{"compound": "the gas-phase dissociative electron attachment e⁻ + RhOBr → RhBr⁻ + O", "method": "B2GP-PLYP-D3(BJ)//ωB97X-D3(BJ)", "remark": "not checked against measurements", "thermodynamic threshold energy at 0 K [eV]": 2.37}